Computed values

one nitrogen atom incorporated on the nickel sublattice of NiSi at 0.3 Å below the Ni/Si-terminated (111) face, b < a < c setting, N relaxes off-site by BEEF-vdW on rescaled rev-vdW-DF2 geometries (remark: the same calculation in rev-vdW-DF2 missed its lab check on pure metals) => energy to replace one nickel atom with nitrogen, referred to gaseous NH₃ less 3/2 H₂ and to ferromagnetic solid nickel 1.15 eV, seg. energy (ref. like site at depth 4.0 Å, negative favors this site) -1.45 eV
fluorine incorporated at one Sc lattice site 2.6 Å beneath the ScSi(010) surface (Sc-terminated), axes c < a < b, F relaxes off the site by r²SCAN+rVV10 on rescaled rev-vdW-DF2 geometries (remark: the same calculation in rev-vdW-DF2 missed its lab check on pure metals) => incorporation energy of F in place of Sc (F supplied by gaseous HF minus ½ H₂, displaced atom going to crystalline Sc) 2.27 eV, seg. energy (ref. like site at depth 4.8 Å, negative favors this site) -0.08 eV
Si-terminated (112) slab of tetragonal WSi₂ with Ti substituted at one Si site 0.5 Å below the surface, Ti does not stay on-site when relaxed by RPBE on rescaled rev-vdW-DF2 geometries (remark: the same calculation in rev-vdW-DF2 missed its lab check on pure metals) => energy to replace one silicon atom with titanium using the elemental solids as reservoirs 0.05 eV, seg. energy (ref. like site at depth 4.4 Å, negative favors this site) -0.57 eV
Ta in place of one Ni atom 0.2 Å below the Al/Ni-terminated NiAl(110) surface by RPBE on rescaled rev-vdW-DF2 geometries (remark: the same calculation in rev-vdW-DF2 missed its lab check on pure metals) => ΔE for host + Ta(s) → host with Ta replacing one Ni + Ni(s, ferromagnetic) 1.99 eV, seg. energy (ref. like site at depth 4.2 Å, negative favors this site) -0.46 eV
I in place of one Ti atom 4.2 Å below the Al-terminated γ-TiAl(110) surface, indices of the four-atom cell by rev-vdW-DF2 (remark: this method missed its lab check on pure metals) => incorporation energy of I in place of Ti (I supplied by gaseous HI minus ½ H₂, displaced atom going to crystalline Ti) 2.64 eV
substitutional Mn impurity at a lattice site 2.1 Å beneath the (110) surface of Mo by rev-vdW-DF2 (remark: this method missed its lab check on pure metals) => energy change on replacing one Mo with Mn (free-atom Mn and solid Mo references) -3.45 eV, seg. energy (ref. like site at depth 4.4 Å, negative favors this site) -0.06 eV
substitutional molybdenum impurity on a host site 0.7 Å below the stepped (211) face of rhodium by rev-vdW-DF2 (remark: this method missed its lab check on pure metals) => energy to replace one rhodium atom with molybdenum using the elemental solids as reservoirs -0.74 eV, seg. energy (ref. like site at depth 4.5 Å, negative favors this site) 0.12 eV
single Br-for-Si substitution 4.4 Å under the mixed Co–Si termination of CoSi(100) by r²SCAN+rVV10 on rescaled rev-vdW-DF2 geometries (remark: the same calculation in rev-vdW-DF2 missed its lab check on pure metals; the slab may have a lower magnetic state; the clean slab may be magnetic) => incorporation energy of Br in place of Si (Br supplied by gaseous HBr minus ½ H₂, displaced atom going to crystalline Si) 5.87 eV
substitutional Cu at the Ta site 1.3 Å below the Al-terminated Al₃Ta(110) surface, Cu does not stay on-site when relaxed by BEEF-vdW on rescaled rev-vdW-DF2 geometries (remark: the same calculation in rev-vdW-DF2 missed its lab check on pure metals) => energy to replace one tantalum atom with copper using the elemental solids as reservoirs 1.41 eV, seg. energy (ref. like site at depth 4.0 Å, negative favors this site) -0.11 eV
Cu in place of one Ta atom 0.6 Å below the N-terminated ε-TaN(10-11) surface by r²SCAN+rVV10 on rescaled rev-vdW-DF2 geometries (remark: the same calculation in rev-vdW-DF2 missed its lab check on pure metals) => energy to replace one tantalum atom with copper using the elemental solids as reservoirs 1.82 eV, seg. energy (ref. like site at depth 3.7 Å, negative favors this site) -2.81 eV
one germanium atom incorporated on the aluminum sublattice of RhAl at 2.2 Å below the Al/Rh-terminated (110) face by rev-vdW-DF2 (remark: this method missed its lab check on pure metals) => energy to replace one aluminum atom with germanium using the elemental solids as reservoirs 1.27 eV, seg. energy (ref. like site at depth 4.3 Å, negative favors this site) -0.29 eV
substitutional Mo (Ru site, 2.2 Å deep) in Ru/Si-terminated RuSi(110) (CsCl prototype) by rev-vdW-DF2 (remark: this method missed its lab check on pure metals) => energy to replace one ruthenium atom with molybdenum using the elemental solids as reservoirs 1.41 eV, seg. energy (ref. like site at depth 4.2 Å, negative favors this site) 0.31 eV
As in place of one W atom in the top plane of the W(110) surface by rev-vdW-DF2 (remark: this method missed its lab check on pure metals) => ΔE_sub (As from AsH₃(g) − 3/2 H₂(g), W to W(s)) -2.05 eV, seg. energy (ref. like site at depth 4.4 Å, negative favors this site) -2.84 eV
substitutional Sc at the Mo site 5.0 Å below the Si-terminated (112) surface of tetragonal MoSi₂ by BEEF-vdW on rescaled rev-vdW-DF2 geometries (remark: the same calculation in rev-vdW-DF2 missed its lab check on pure metals) => energy to replace one molybdenum atom with scandium using the elemental solids as reservoirs 1.46 eV
F substituting for one Ti atom 4.5 Å beneath the Si-terminated (021) surface of C49-TiSi₂, axes a < c < b, F relaxes off the site by r²SCAN+rVV10 on rescaled rev-vdW-DF2 geometries (remark: the same calculation in rev-vdW-DF2 missed its lab check on pure metals; the real surface would probably be partly covered by its own adatoms) => incorporation energy of F in place of Ti (F supplied by gaseous HF minus ½ H₂, displaced atom going to crystalline Ti) 4.32 eV
substitutional Cl at the Ta site 0.8 Å below the Si-terminated TaSi₂(101̄2) surface, Cl does not stay on-site when relaxed by rev-vdW-DF2 (remark: this method missed its lab check on pure metals; metastable, as the impurity lies over 1 eV lower away from the site) => incorporation energy of Cl in place of Ta (Cl supplied by gaseous HCl minus ½ H₂, displaced atom going to crystalline Ta) 1.76 eV, seg. energy (ref. like site at depth 4.2 Å, negative favors this site) -3.54 eV
substitutional Ta at the Ir site 0.8 Å below the Si-terminated IrSi(011) surface, shortest axis b, longest axis c by RPBE on rescaled rev-vdW-DF2 geometries (remark: the same calculation in rev-vdW-DF2 missed its lab check on pure metals) => energy to replace one iridium atom with tantalum using the elemental solids as reservoirs 1.08 eV, seg. energy (ref. like site at depth 3.5 Å, negative favors this site) 0.32 eV
Si in place of one Al atom in the top plane of the Al/Ru-terminated RuAl(110) surface by BEEF-vdW on rescaled rev-vdW-DF2 geometries (remark: the same calculation in rev-vdW-DF2 missed its lab check on pure metals) => energy to replace one aluminum atom with silicon using the elemental solids as reservoirs -0.40 eV, seg. energy (ref. like site at depth 4.2 Å, negative favors this site) -0.07 eV
substitutional I impurity at a lattice site 2.5 Å beneath the (110) surface of Cu by rev-vdW-DF2 (remark: this method missed its lab check on pure metals; metastable, as a structure with a displaced host atom lies lower) => incorporation energy of I in place of Cu (I supplied by gaseous HI minus ½ H₂, displaced atom going to crystalline Cu) 2.27 eV, seg. energy (ref. like site at depth 3.7 Å, negative favors this site) -0.08 eV
substitutional Br on the Si site 3.1 Å below the Ni-terminated δ-Ni₂Si(100) surface, shortest axis b, longest axis c by rev-vdW-DF2 (remark: this method missed its lab check on pure metals; the clean slab may be magnetic) => incorporation energy of Br in place of Si (Br supplied by gaseous HBr minus ½ H₂, displaced atom going to crystalline Si) 4.07 eV
rhodium incorporated at one Si lattice site 1.5 Å beneath the CoSi₂(111) surface (Si-terminated) by RPBE on rescaled rev-vdW-DF2 geometries (remark: the same calculation in rev-vdW-DF2 missed its lab check on pure metals; the thin clean slab is slightly more stable with its upper planes slid) => energy to replace one silicon atom with rhodium using the elemental solids as reservoirs 0.51 eV, seg. energy (ref. like site at depth 6.1 Å, negative favors this site) 0.29 eV
substitutional N atom in the topmost atomic layer of the stepped Ru(101̄5) surface, N does not stay on-site when relaxed by rev-vdW-DF2 (remark: this method missed its lab check on pure metals) => ΔE_sub (N from NH₃(g) − 3/2 H₂(g), Ru to Ru(s)) 0.99 eV, seg. energy (ref. like site at depth 3.9 Å, negative favors this site) -2.64 eV
substitutional Ag at the Mo site 4.1 Å below the Si-terminated Mo₃Si(110) surface by rev-vdW-DF2 (remark: this method missed its lab check on pure metals) => energy to replace one molybdenum atom with silver using the elemental solids as reservoirs 2.73 eV
substitutional Ag at the Nb site 0.7 Å below the Si-terminated NbSi₂(101̄2) surface by BEEF-vdW on rescaled rev-vdW-DF2 geometries (remark: the same calculation in rev-vdW-DF2 missed its lab check on pure metals; a host atom moved far off its site) => energy to replace one niobium atom with silver using the elemental solids as reservoirs 1.94 eV, seg. energy (ref. like site at depth 4.1 Å, negative favors this site) -1.80 eV